ScInCO in #166 by GGA-PBEsol -> bulk modulus 148 GPa
RbClF2 in R-3m by SevenNet-l3i5 (machine-learned potential) (remark: doubtful: it relaxed to a cell whose proportions differ from the given one's by over 8%) -> bulk modulus 11 GPa